* SnWS$_{4}$ (space group P2/m, No. 10), at 1 GPa: r²SCAN+rVV10 D(E) averaged from about 0.2 eV below to about 0.2 eV above E$_{F}$ 0.265 states/eV per atom